Calculated properties

HSE06 predicts that a pair made of a vacant O site and N replacing O (VO–NO) in A-type lanthanum(III) oxide (energetically preferred configuration in each charge state) (remark: the supercell may bias an open shell's anisotropy; not checked against measurements) has an algebraically smallest eigenvalue of Pij, the elastic dipole tensor, in the 0 charge state (positive if the crystal expands) of 2.8 eV, an intermediate eigenvalue of the elastic dipole tensor in charge state 0 (positive for lattice expansion) of 7.9 eV and a maximum eigenvalue of the elastic dipole tensor Pij for q = 0 (positive = expansive) of 8.1 eV.
DD-r2SCAN gives Si on Hf's site next to a vacancy of O in monoclinic HfO2 (P21/c) (in its lowest form at each charge) (remark: not checked against measurements) an algebraically smallest eigenvalue of Pij, the elastic dipole tensor, in the 0 charge state (positive if the crystal expands) of 0.0 eV, an intermediate eigenvalue of the elastic dipole tensor in charge state 0 (positive for lattice expansion) of 2.6 eV and a maximum eigenvalue of the elastic dipole tensor Pij for q = 0 (positive = expansive) of 6.6 eV.
r2SCAN gives Pd replacing Al (PdAl) in wurtzite aluminium nitride (P63mc) (energetically preferred configuration in each charge state) (remark: not checked against measurements) a min eig(Pij), elastic dipole tensor, q = -1, EF − E_VBM = 0 (positive for expansion) of 3.7 eV, a P2 (principal elastic dipole components ordered P1 ≤ P2 ≤ P3, positive = expansive), q = -1, EF = E_VBM of 12.9 eV and a P1 in the -1 charge state for EF = Ev (elastic dipole principal values ordered P1 ≥ P2 ≥ P3, positive for dilatation of the crystal) of 18.2 eV.
HSE06 predicts that a pair made of N replacing C and B replacing C (NC–BC) in 4H-carborundum (P63mc) (energetically preferred configuration in each charge state) (remark: not checked against measurements) has a min eig(Pij), elastic dipole tensor, q = +1, EF − E_VBM = 0 (positive for expansion) of -2.2 eV, a P2 (principal elastic dipole components ordered P1 ≤ P2 ≤ P3, positive = expansive), q = +1, EF = E_VBM of 2.7 eV and a P1 in the +1 charge state for EF = Ev (elastic dipole principal values ordered P1 ≥ P2 ≥ P3, positive for dilatation of the crystal) of 7.8 eV.
r2SCAN gives W on Al's site in alpha-Al2O3 (R-3c) (in its lowest form at each charge) (remark: the supercell may bias an open shell's anisotropy; not checked against measurements) a min eig(Pij), elastic dipole tensor, q = +2, EF − E_VBM = 0 (positive for expansion) of 7.5 eV, a P2 (principal elastic dipole components ordered P1 ≤ P2 ≤ P3, positive = expansive), q = +2, EF = E_VBM of 11.6 eV and a P1 in the +2 charge state for EF = Ev (elastic dipole principal values ordered P1 ≥ P2 ≥ P3, positive for dilatation of the crystal) of 26.0 eV.
DD-r2SCAN predicts that Ag replacing Ga (AgGa) in InGaZnO4 (indium gallium zinc oxide) (P2/m) (cation-ordered structure, lowest-energy configuration for each charge state) (remark: the supercell may bias an open shell's anisotropy; not checked against measurements) has a min eig(Pij), elastic dipole tensor, q = +1, EF − E_VBM = 0 (positive for expansion) of 7.5 eV, a P2 (principal elastic dipole components ordered P1 ≤ P2 ≤ P3, positive = expansive), q = +1, EF = E_VBM of 11.9 eV and a P1 in the +1 charge state for EF = Ev (elastic dipole principal values ordered P1 ≥ P2 ≥ P3, positive for dilatation of the crystal) of 13.1 eV.
DD-r2SCAN predicts that a pair made of a Si vacancy and B at a substitutional site (VSi–BSi) in diamond cubic elemental silicon (energetically preferred configuration in each charge state) has a min eig(Pij), elastic dipole tensor, q = +1, EF − E_VBM = 0 (positive for expansion) of -14.7 eV, a P2 (principal elastic dipole components ordered P1 ≤ P2 ≤ P3, positive = expansive), q = +1, EF = E_VBM of -14.7 eV and a P1 in the +1 charge state for EF = Ev (elastic dipole principal values ordered P1 ≥ P2 ≥ P3, positive for dilatation of the crystal) of -1.2 eV.
DD-r2SCAN gives a pair made of Li replacing Ga and Cl replacing O (LiGa–ClO) in β-gallia (C2/m) (energetically preferred configuration in each charge state) (remark: not checked against measurements) a min eig(Pij), elastic dipole tensor, q = -1, EF − E_VBM = 0 (positive for expansion) of 8.0 eV, a P2 (principal elastic dipole components ordered P1 ≤ P2 ≤ P3, positive = expansive), q = -1, EF = E_VBM of 10.7 eV and a P1 in the -1 charge state for EF = Ev (elastic dipole principal values ordered P1 ≥ P2 ≥ P3, positive for dilatation of the crystal) of 10.9 eV.
r2SCAN predicts that a Mo interstitial (Mo_{i}) in wurtzite gallium(III) nitride (P63mc) (energetically preferred configuration in each charge state) (remark: not checked against measurements) has a min eig(Pij), elastic dipole tensor, q = +3, EF − E_VBM = 0 (positive for expansion) of 16.2 eV, a P2 (principal elastic dipole components ordered P1 ≤ P2 ≤ P3, positive = expansive), q = +3, EF = E_VBM of 28.0 eV and a P1 in the +3 charge state for EF = Ev (elastic dipole principal values ordered P1 ≥ P2 ≥ P3, positive for dilatation of the crystal) of 29.4 eV.
DD-r2SCAN gives La replacing Ca (LaCa) in CaF2 (calcium difluoride) (Fm-3m) (energetically preferred configuration in each charge state) (remark: the supercell may bias an open shell's anisotropy; not checked against measurements) an algebraically smallest eigenvalue of Pij, the elastic dipole tensor, in the 0 charge state (positive if the crystal expands) of 5.2 eV, an intermediate eigenvalue of the elastic dipole tensor in charge state 0 (positive for lattice expansion) of 8.9 eV and a maximum eigenvalue of the elastic dipole tensor Pij for q = 0 (positive = expansive) of 8.9 eV.
DD-r2SCAN predicts that a pair made of O on the N site and F replacing O (ON–FO) in sinoite (disilicon dinitride oxide) (energetically preferred configuration in each charge state) (remark: not checked against measurements) has a min eig(Pij), elastic dipole tensor, q = -2, EF − E_VBM = 0 (positive for expansion) of -13.5 eV, a P2 (principal elastic dipole components ordered P1 ≤ P2 ≤ P3, positive = expansive), q = -2, EF = E_VBM of 11.9 eV and a P1 in the -2 charge state for EF = Ev (elastic dipole principal values ordered P1 ≥ P2 ≥ P3, positive for dilatation of the crystal) of 21.5 eV.
DD-r2SCAN predicts that Bi on Si's site in α-quartz SiO2 (P3221) (in its lowest form at each charge) (remark: a doubtful state; not checked against measurements) has a min eig(Pij), elastic dipole tensor, q = -1, EF − E_VBM = 0 (positive for expansion) of 4.3 eV, a P2 (principal elastic dipole components ordered P1 ≤ P2 ≤ P3, positive = expansive), q = -1, EF = E_VBM of 5.2 eV and a P1 in the -1 charge state for EF = Ev (elastic dipole principal values ordered P1 ≥ P2 ≥ P3, positive for dilatation of the crystal) of 12.9 eV.
HSE06 predicts that Tc replacing Mg (TcMg) in rock salt magnesia (energetically preferred configuration in each charge state) (remark: the supercell may bias an open shell's anisotropy; not checked against measurements) has a min eig(Pij), elastic dipole tensor, q = +1, EF − E_VBM = 0 (positive for expansion) of 1.9 eV, a P2 (principal elastic dipole components ordered P1 ≤ P2 ≤ P3, positive = expansive), q = +1, EF = E_VBM of 3.5 eV and a P1 in the +1 charge state for EF = Ev (elastic dipole principal values ordered P1 ≥ P2 ≥ P3, positive for dilatation of the crystal) of 3.5 eV.
DD-r2SCAN predicts that Ag replacing Si (AgSi) in beta-trisilicon tetranitride (energetically preferred configuration in each charge state) (remark: the supercell may bias an open shell's anisotropy; not checked against measurements) has a min eig(Pij), elastic dipole tensor, q = -1, EF − E_VBM = 0 (positive for expansion) of 13.2 eV, a P2 (principal elastic dipole components ordered P1 ≤ P2 ≤ P3, positive = expansive), q = -1, EF = E_VBM of 21.1 eV and a P1 in the -1 charge state for EF = Ev (elastic dipole principal values ordered P1 ≥ P2 ≥ P3, positive for dilatation of the crystal) of 29.4 eV.